Simulation summary

The (110) surface of Fe (Fm-3m) (9.6 Å film) was studied in CHGNet 0.3.0 (machine-learned potential), where its surface energy γ equals 1.78 J m⁻². In experiments on Fe (Im-3m), the mean surface energy is 2.1 J/m² (generally measured just below the melting point). VNbO4 (100) (No. 119) (slab thickness = 5.8 Å) was studied in MACE-MPA-0 (machine-learned potential), where its surface energy γ equals 0.84 J m⁻². Within MACE-MPA-0 (machine-learned potential), InGa3P4 (010) (No. 8) (slab thickness = 3.9 Å) is found to have a surface energy γ of 0.58 J m⁻². ZrTa2C3 (10-10) (No. 164) (slab thickness = 11.1 Å) was studied in DFT (PBE), where its surface energy γ equals 3.54 J m⁻². The (010) surface of Pd2Zn (Pnma) (6.3 Å film) was studied in DFT (PBE), where its surface energy γ equals 1.32 J m⁻². KTlBr2 (11-20) (No. 164) (slab thickness = 4.5 Å) was studied in PET-OMat-S (machine-learned potential), where its surface energy γ equals 0.12 J m⁻². CaMg2Sb2 (10-11) (No. 164) (slab thickness = 14.2 Å) was studied in DFT (r2SCAN), where its surface energy γ equals 0.83 J m⁻². Sc4AlN5 (110) (No. 139) (slab thickness = 8.8 Å) was studied in DFT (PBE) (remark: doubtful: it includes the strain energy of another functional's geometry), where its surface energy γ equals 1.10 J m⁻². Within DFT (PBE), brannerite cadmium metavanadate (010) (slab thickness = 7.1 Å) (remark: doubtful: it includes the strain energy of another functional's geometry) is found to have a surface energy γ of 0.52 J m⁻². SnSiO4 (010) (No. 65) (slab thickness = 12.9 Å) was studied in MS2 (remark: doubtful: it includes the strain energy of another functional's geometry), where its surface energy γ equals 1.36 J m⁻². PbSiGe2 (010) (No. 8) (slab thickness = 10.5 Å) was studied in PET-OMAD-S (machine-learned potential), where its surface energy γ equals 0.78 J m⁻². The (010) surface of CaCd2C3N6 (C2/m) (5.3 Å film) was studied in DFT (LDA) (remark: doubtful: it includes the strain energy of another functional's geometry), where its surface energy γ equals 0.71 J m⁻². WMo2CrN4 (11-20) (No. 164) (slab thickness = 7.0 Å) was studied in DFT (r2SCAN) (remark: doubtful: it includes the strain energy of another functional's geometry), where its surface energy γ equals 2.56 J m⁻². A (010) slab of titanium monosilicide (TiSi) (No. 65) (slab thickness = 12.6 Å) was studied in DFT (PBE), where its surface energy γ equals 1.15 J m⁻². A (001) slab of aluminum nitride (AlN) (No. 225) (slab thickness = 10.1 Å) was studied in DFT (PBEsol), where its surface energy γ equals 1.55 J m⁻². alpha-Sr2VO4 (001) (No. 139) (slab thickness = 6.4 Å) was studied in SevenNet-0 (machine-learned potential), where its surface energy γ equals 0.60 J m⁻². MgAl2 (0001) (No. 164) (slab thickness = 7.2 Å) was studied in EAM (force field), where its surface energy γ equals 0.62 J m⁻². fcc nickel (110) (slab thickness = 9.8 Å) was studied in MACE-MPA-0 (machine-learned potential), where its surface energy γ equals 3.27 J m⁻². When Ni (Fm-3m) is measured, the mean surface energy is 2.28 J/m² (crystal-vapor). A (100) slab of zirconium silicon selenide (ZrSiSe) (No. 129) (slab thickness = 12.6 Å) was studied in WC (remark: doubtful: it includes the strain energy of another functional's geometry), where its surface energy γ equals 1.71 J m⁻². Within DFT (PBEsol), Co2GeSi (100) (No. 4) (slab thickness = 9.0 Å) is found to have a surface energy γ of 1.76 J m⁻². Within DFT (PBEsol), TiVO4 (100) (No. 119) (slab thickness = 5.6 Å) is found to have a surface energy γ of 0.66 J m⁻². Within PET-OMat-S (machine-learned potential), antifluorite diiridium phosphide (111) (slab thickness = 6.5 Å) is found to have a surface energy γ of 1.89 J m⁻². TiSnTe4 (110) (No. 74) (slab thickness = 11.4 Å) was studied in AM05 (remark: doubtful: it includes the strain energy of another functional's geometry), where its surface energy γ equals 0.21 J m⁻². The (11-20) surface of TiW2 (P-3m1) (11.1 Å film) was studied in DFT (PBEsol), where its surface energy γ equals 2.92 J m⁻².